First-principles data

As measured, Lu2O3 (Ia-3) has an electron affinity of 2 eV.
Task: estimate the r2SCAN result for the hexagonal Lu<sub>2</sub>O<sub>3</sub> (0001) surface (11.5 Å film).
Answer: electron affinity 2.44 eV

Measurements on GeTe (R3m) find an electron affinity of 4.2 eV (2e+20 carriers per cm³, from Al-Al2O3-GeTe junction, tunnelling).
Q: What does PBEsol give for the α-GeTe (11-20) surface (No. 160) (6.2 Å film)?
A: The electron affinity is 4.38 eV.